Computed values

Task: estimate the DFT (r2SCAN) result for orthorhombic NaPd3H (Amm2).
Answer: volumetric mass density 8.67 g/cc, decomposition energy ΔEd (compound minus competing phases) 31 meV/atom and DOS at EF 0.37 per eV per atom

Q: What does DFT (r2SCAN) give for LaCuZnP2 (P2/m)?
A: The volumetric mass density is 5.68 g/cc and the cohesive energy is 4.13 eV atom⁻¹.

Task: estimate the r2SCAN+rVV10 result for rhombohedral Li7Mg6Pd6AgSn7 (R3).
Answer: volumetric mass density 6.33 g/cc, decomposition energy ΔEd (compound minus competing phases) 3 meV/atom, cohesive energy 3.39 eV atom⁻¹ and DOS at EF 0.27 per eV per atom

Q: What does DFT (r2SCAN) give for BaNiF6 (R-3m)?
A: The volumetric mass density is 4.78 g/cc, the decomposition energy ΔEd (compound minus competing phases) is -142 meV/atom and the cohesive energy is 4.27 eV atom⁻¹.

Q: What does DFT (r2SCAN) give for KBa11Ru3OsH24O3F (Pm)?
A: The volumetric mass density is 5.53 g/cc and the decomposition energy ΔEd (compound minus competing phases) is 39 meV/atom.

Q: What does r2SCAN+rVV10 give for PbSe2 (I4/mcm)?
A: The volumetric mass density is 7.56 g/cc, the decomposition energy ΔEd (compound minus competing phases) is 30 meV/atom, the cohesive energy is 3.25 eV atom⁻¹ and the DOS at EF is 0.01 per eV per atom.

Q: What does r2SCAN+rVV10 give for tetragonal NaInTe2 (I4/mcm)?
A: The volumetric mass density is 5.29 g/cc, the decomposition energy ΔEd (compound minus competing phases) is -20 meV/atom and the cohesive energy is 2.93 eV atom⁻¹.

Q: What does hybrid DFT (HSE06) give for monoclinic ZrSnTe3 (P21/m)?
A: The volumetric mass density is 5.55 g/cc and the decomposition energy ΔEd (compound minus competing phases) is 43 meV/atom.